First-principles data

Substitutional tellurium on the arsenic site in NiAs-type aluminum arsenide in #194 (site fraction 1/18) was studied in HSE06 (remark: doubtful), where its density of states within about 0.4 eV of the Fermi level equals 0.090 states/eV per atom.
Substitutional manganese on the titanium site in 1T-titanium diselenide (site fraction 1/9) was studied in r2SCAN+rVV10, where its density of states within about 0.4 eV of the Fermi level equals 0.304 states/eV per atom, its spin polarisation near the Fermi level equals 13.82 %, its net spin moment of the cell equals 3.08 μB and its largest spin moment on one atom equals 3.278 μB.
orthorhombic zirconium nickel silicide (Zr2NiSi3) in #69 was studied in BLYP, where its density of states within about 0.4 eV of the Fermi level equals 0.292 states/eV per atom.
monoclinic ordered Ti4Al1.5Ga1.5 in #12 was studied in r²SCAN, where its density of states within about 0.4 eV of the Fermi level equals 0.550 states/eV per atom and its energy of mixing from Ti4Al3 and Ti4Ga3 in the P6/mmm structure equals -11.06 meV/atom.
Within GGA-PBEsol, tetragonal ruthenium(IV) oxide in #136 is found to have a density of states within about 0.4 eV of the Fermi level of 0.685 states/eV per atom.
Within LDA, tetragonal V3CrPt4 intermetallic in #139 is found to have a density of states within about 0.4 eV of the Fermi level of 0.841 states/eV per atom, a spin polarisation near the Fermi level of 1.42 %, a largest spin moment on one atom of 1.134 μB and an energy of mixing from VPt and CrPt in the P4/mmm structure of -12.23 meV/atom.
A neutral hafnium-site vacancy in trigonal hafnium niobium carbide (Hf2NbC3) in #164 (24-atom simulation cell) was studied in LAK, where its density of states within about 0.4 eV of the Fermi level equals 0.265 states/eV per atom.
tetragonal N2 Te1 U2 in #139 was studied in SOGGA, where its density of states within about 0.4 eV of the Fermi level equals 1.600 states/eV per atom, its spin polarisation near the Fermi level equals 87.27 % and its largest spin moment on one atom equals 1.880 μB.
Sb substituting for W in W2C in P-31m (1 in 18) was studied in HSE06, where its density of states within about 0.4 eV of the Fermi level equals 0.401 states/eV per atom.
A neutral fluorine-site vacancy (1-fold site) in tetragonal palladium thallium fluoride (PdTl2F5) in #123 (32-atom simulation cell) was studied in r²SCAN, where its density of states within about 0.4 eV of the Fermi level equals 0.165 states/eV per atom.
Substitutional silicon on the gallium site (5-fold site) in hexagonal CaPt4Ga6 intermetallic in #187 (site fraction 1/18) was studied in GGA-PBEsol, where its density of states within about 0.4 eV of the Fermi level equals 0.352 states/eV per atom.
Within r2SCAN+SOC, Bi substituting for Sn in RhSn2 in Fm-3m (1 in 16) is found to have a density of states within about 0.4 eV of the Fermi level of 0.344 states/eV per atom.